Computed values

With MACE-MPA-0 (machine-learned potential), we obtain for PbBi2O6 [P-31m] a K_0 of 66 GPa.
With PET-MAD-S 1.6 (machine-learned potential), we obtain for InTlLaSbSe4 [P2/m] a lowest zone-centre optic mode frequency (negative when imaginary) of -54.36 1/cm.
With DFT-r2SCAN, we obtain for Au4AlGa3O8 [P1] a calculated density of 8.214 g cm⁻³, an average nearest-neighbor distance ⟨d_NN⟩ of 1.898 angstrom, a lattice parameter a of 5.602 angstrom, a lattice parameter b of 5.711 angstrom, a c-axis lattice parameter of 7.279 angstrom and a mean first-shell distance at the Au site of 2.345 angstrom.
Calculations on Al5InSb6 [Pm] with DFT-PBEsol yield a minimum first-shell distance around Sb of 2.646 angstrom and a first-shell Sb bond distance (max.) of 2.804 angstrom.
With r2SCAN+D3(BJ), we obtain for PtZrSe3Te [Cm] a lattice parameter a of 14.27 angstrom, a lattice parameter b of 3.754 angstrom, a c-axis lattice parameter of 6.281 angstrom, a calculated density of 7.113 g cm⁻³, an average nearest-neighbor distance ⟨d_NN⟩ of 2.582 angstrom and an interaxial angle β in the conventional cell of 115.4 degrees.
With DFT-HSE06, we obtain for TlCsF2 [Amm2] (lattice fixed to that of RbTlF2) a calculated lowest direct bandgap of 4.175 eV.
With DFT-HSE06, we obtain for PtFeSe4 [P21/c] (remark: doubtful: it relaxed to a cell whose proportions differ from the given one's by over 8%) a calculated bandgap energy of 0.53 eV.
Calculations on PtRbCsC2 [P3m1] with MS0 yield a heat of formation of -0.05 eV atom⁻¹.
Calculations on hexagonal gallium monosulfide (under uniaxial strain of +1.5% in the [11-20] direction) with HSE06+D3 yield an electron effective mass m* of 0.48 mₑ.
With DFT-PBEsol, we obtain for DyRuNi [Imma] a first-shell Ni bond distance (max.) of 2.578 angstrom.
With r2SCAN+D3(BJ), we obtain for TaWV2S8 [Pmm2] (spins ferromagnetic) an average volume per atom of 18.1 Å^3/atom.
With DFT-PBEsol, we obtain for orthorhombic tricopper germanide (under uniaxial strain of +1% in the [100] direction) an average volume per atom of 12.3 Å^3/atom.
With DFT-PBEsol, we obtain for Co4TiGe3 [I4/mmm] ((001) in-plane biaxial strain of -2.4%) a total magnetic moment per atom of 0.24 μ_B/atom.
Calculations on orthorhombic caesium lead bromide (under uniaxial strain of -2% in the [001] direction) with DD-r2SCANH yield a calculated lowest direct bandgap of 4.750 eV.
With SCAN, we obtain for Zn4BeSe2Te3 [R3m] a calculated bandgap energy of 1.10 eV.
Calculations on Mo2CoSi2 [C2/m] (lattice fixed to that of CoTi2Si2) with DFT-r2SCAN yield an electronic density of states near the Fermi level (within about 0.2 eV) of 0.790 states/eV per atom.
With DFT-HSE06, we obtain for Ni2Mo3Ru3 [P4mm] a heat of formation of 0.13 eV atom⁻¹.
With DFT-PBEsol, we obtain for PuTl3 [Pm-3m] (+3% biaxial strain in the (111) plane) an electronic density of states near the Fermi level (within about 0.4 eV) of 1.867 states/eV per atom, a max. atomic spin moment m_s of 5.385 μ_B and an average in-plane stress (tensile positive) of 2.861 GPa.
With PET-MAD-S 1.6 (machine-learned potential), we obtain for TaIr3Ga2 [P4/mmm] (at 5 GPa) an elastic modulus C44 of 116.9 GPa, a polycrystalline Poisson's ratio ν (Hill average) of 0.304, a v_L (polycrystal) of 4.736 km/s, a transverse wave speed c_T in a polycrystalline solid of 2.512 km/s and a Θ_D (elastic) of 344.8 K.
With DFT-HSE06, we obtain for Lu2S3 (lutetium sesquisulfide) [Fddd] (remark: doubtful) an extinction coefficient at 193 nm of 1.123.
Calculations on Ga2Co2Se5 [P-3m1] (at p = 1.5 GPa) with rVV10 yield a lattice parameter a of 3.745 angstrom, a c-axis lattice parameter of 15.42 angstrom, a calculated density of 5.784 g cm⁻³, an average nearest-neighbor distance ⟨d_NN⟩ of 2.449 angstrom, a minimum first-shell distance around Co of 2.397 angstrom and a first-shell Co bond distance (max.) of 2.646 angstrom.
Calculations on AlNa2H5 [P4/mmm] with r2SCAN+SOC yield an average volume per atom of 12.1 Å^3/atom.
With DFT-r2SCAN, we obtain for B2 AuTi (remark: without LO-TO splitting) a highest phonon wavenumber at q = 0 (without LO–TO splitting) of 147 1/cm.
Calculations on VW3S8 [P-6m2] with r2SCAN+D3(BJ) yield a total magnetic moment per atom of 0.08 μ_B/atom.